First-principles data

In$_2$BiSe$_2$S$_2$ (Imma, No. 74) / HSE06 (remark: doubtful: it includes the strain energy of another functional's geometry) / enthalpy of mixing ΔH$_{mix}$ from the Imma end members In$_2$BiS$_4$ and In$_2$BiSe$_4$ 9.599 meV atom⁻¹